DFT results

According to B3LYP-D4/C-PCM with 12 explicit outer waters, the aqueous species GaF$_6$³⁻ (octahedral, S = 0) has a mean length of the Ga–F bonds of 1.931 Å, a number of solute–outer water hydrogen bonds with the solute as donor of 0.00 and a number of hydrogen bonds accepted from outer-sphere water molecules of 11.